Within RPBE//rev-vdW-DF2, the elementary step Ir(acac)(CO)<sub>2</sub>* → Ir(CH<sub>3</sub>C(O)CC(CH<sub>3</sub>)O)(CO)<sub>2</sub>* + H* on NH-precovered Ir(211) (7.7 NH/nm²) (1.82 nm² cell, acac: acetylacetonate) (remark: the barrier may be far too high, as the path may not begin at the reactant's lowest pose) is found to have an energy of the transition state relative to the gas-phase reactant of 1.61 eV and an energy of the transition state less that on the clean surface, both relative to the gas of 2.65 eV.
Pt<sub>Ga</sub> in GaAl<sub>3</sub>P<sub>4</sub> (P-43m) (alloy with an ordered atomic arrangement) was studied in DFT (r2SCAN), where its Bader charge of the Pt atom (defect charge +2) equals -0.23 e and its Bader charge of the Pt atom (defect charge -2) equals -0.40 e.
A Si<sub>Ge</sub>-H<sub>i</sub> pair in α-Ge (lowest-energy structure taken separately for each charge) was studied in DFT (r2SCAN), where its transition level above valence band (+1/-1) equals 0.10 eV, its pressure coefficient of the transition level's height above the valence band (+1/-1) equals -29 meV/GPa and its pressure coefficient of the transition level's depth below the conduction band (+1/-1) equals 75 meV/GPa.
An In atom (bonded to 5 O; 3.89 Å from the defect) at an O vacancy (charge 0; the missing O was bonded to 2 In and 1 Ga; nearest metals In at 1.5 Å, In at 2.0 Å, Ga at 2.1 Å, Ga at 3.2 Å and Zn at 3.4 Å) in amorphous 2:1:2 indium-gallium-zinc oxide was studied in LAK on r2SCAN geometries (remark: such values missed their lab check, which had only other elements; a learned potential made the glass), where its quadrupole coupling C_Q of ¹¹⁵In equals -193 MHz.
Within r2SCAN ΔSCF on r2SCAN+rVV10 geometries, a Cl atom (bonded to Hf, and to Zn of the surface; one of 2 alike) of intact adsorbed HfCl4 on bare zinc-blende ZnS(110) (surface coverage 0.82 nm⁻²) (remark: not checked against measurements) is found to have a core-level Cl 2p3/2 binding-energy shift (relative to Cl bonded to Hf in gaseous HfCl4) of -1.77 eV, an initial-state part of the Cl 2p3/2 shift (relative to Cl bonded to Hf in gaseous HfCl4) of -0.21 eV and a final-state (screening) part of the Cl 2p3/2 shift (relative to Cl bonded to Hf in gaseous HfCl4) of -1.56 eV.
Zn on Al's site near the interface of amorphous Al2O3 on amorphous In3GaZn2O8 (0.3 Å into the amorphous In3GaZn2O8 from interface 1, at a site bonded to 5 O) was studied in HISS (remark: one site in one model; shallow levels aren't counted), where its stable charge with the Fermi level at the VBM of amorphous In3GaZn2O8 equals 1 e and its stable charge with the Fermi level at the CBM of amorphous In3GaZn2O8 equals -1 e.
Si cluster model SiH(SiH<sub>3</sub>)F-H undergoing Si-H oxidation by H<sub>2</sub>O<sub>2</sub> in water (extra explicit H2O: 3, etchant: 1 mol/L, reaction type: multistep oxidation) was studied in r2SCAN-D4/SMD//B3LYP-D4 (remark: this method missed its lab check; the change with temperature is unreliable), where its log10 of the Eyring rate per bond in s⁻¹ (80 °C, 1 mol/L of etchant) equals 3.7.
A Sn<sub>Ga</sub>-F<sub>i</sub> pair in wurtzite GaN (charge +1, spin 1/2, about C1 symmetry, nucleus: Ga with 4 N at 1.92 to 1.97 Å, 1.94 Å from the atom with the most spin) was studied in r2SCAN on HSE06 geometries, where its quadrupole coupling eQVzz/h of ⁶⁹Ga equals -15.9 MHz and its net spin on the atom (in its Voronoi cell) equals -0.008 electrons.
the reaction Rh(acac)(cod)* → Rh(acac)* + cod* on Rh(111) precovered with 5.7 CO per nm² (1.57 nm² cell, acac: acetylacetonate, cod: 1,5-cyclooctadiene) was studied in harmonic transition-state theory on RPBE//rev-vdW-DF2 (remark: only an estimate, as no saddle converged; may be too fast, as any rise to the separated fragments isn't counted; the reactant is unbound in this method, so this means little), where its log10 of the forward rate constant in s⁻¹ (200 °C) equals -13.3, its log10 of the forward rate constant in s⁻¹ (300 °C) equals -8.4 and its log10 of the forward rate constant in s⁻¹ (400 °C) equals -5.0.
A Ga atom (bonded to 4 N at 1.93 to 2.01 Å; 2.0 Å from the defect's centre; 1.5 Å into the GaN from the interface at the N face (000-1) of GaN) at an N dangling bond (backed by three Ga) (charge +1; 0.9 Å into the GaN from the interface at the N face (000-1) of GaN) in a stack of HfO2 on GaN(0001) was studied in PBEsol ΔSCF on HSE06 geometries (remark: atoms' shifts narrowly missed their lab check; one small model of the interface; the defect has rebonded away from its first site), where its core-level Ga 2p binding-energy shift (relative to the mean line inside the GaN without the defect) equals 0.06 eV, its initial-state part of the Ga 2p shift (relative to the mean line inside the GaN without the defect) equals 0.08 eV and its final-state (screening) part of the Ga 2p shift (relative to the mean line inside the GaN without the defect) equals -0.02 eV.
Within CCSD(T)//ωB97X-D3(BJ), gas-phase abstraction from Al(C<sub>2</sub>H<sub>5</sub>)<sub>3</sub> by atomic chlorine to form Al(C<sub>2</sub>H<sub>4</sub>)(C<sub>2</sub>H<sub>5</sub>)<sub>2</sub> and HCl is found to have a reaction enthalpy at 298 K of -65.4 kJ/mol.
the gas-phase protolysis WHCp2F + HF → WCp2F2 + H2 was studied in PW6B95-D3(BJ)//ωB97X-D3(BJ) (remark: the same calculation in ωB97M-V missed its lab check on activation energies; DFT didn't confirm the whole path; part of the path wasn't followed, so the barrier may be higher), where its transition-state enthalpy at 298 K (relative to the separated reactants, singlet path) equals 133.6 kJ/mol.
Within DFT (PBEsol), a Zn monomer on bare InP(110) (remark: the same calculation in r2SCAN+rVV10 missed its lab check on metal adatoms; the adatom is metastable, as it's lower once it enters or rearranges the surface) is found to have an adsorption energy from the free atom (negative if bound) of -1.010 eV.
Within DFT (PBEsol), Au<sub>i</sub> in MgO (Fm-3m) (at the lowest point of the migration energy curve) (remark: a rival form or path lies close; not checked against measurements) is found to have a lowest principal value of the elastic dipole (positive if it expands the crystal) (charge -1, Fermi level at the valence band top) of 33.7 eV, a middle principal value of the elastic dipole (positive if it expands the crystal) (charge -1, Fermi level at the valence band top) of 47.7 eV and a highest principal value of the elastic dipole (positive if it expands the crystal) (charge -1, Fermi level at the valence band top) of 52.0 eV.
Within DFT (r2SCAN), AlAs (F-43m) ([110] compression with full transverse and shear relaxation) (remark: past the first instability in r2SCAN) is found to have a transverse strain (perpendicular to the load and to [001], at 14% compressive strain) of 0.4 %, a transverse strain (perpendicular to the load and to [001], at 16% compressive strain) of 0.9 %, a transverse strain (perpendicular to the load and to [001], at 18% compressive strain) of 2.1 %, a transverse strain (perpendicular to the load and to [001], at 19% compressive strain) of 3.3 % and a transverse strain (perpendicular to the load and to [001], at 20% compressive strain) of 4.5 %.
a single Ni adatom on Pt(111) under 3% of biaxial tension was studied in RPBE (remark: the same calculation in r2SCAN+rVV10 missed its lab check on metal adatoms; the program warned about an electronic state), where its adsorption energy from the free atom (negative if bound) equals -3.550 eV.